First-principles data

- MgGaAl (Imma): r2SCAN ΔH$_f$ -0.04 eV atom⁻¹
- rhombohedral Al$_5$As$_4$In$_2$Sb$_3$ (#160): r2SCAN (remark: without LO-TO splitting) highest-frequency Γ mode without LO–TO splitting 372 1/cm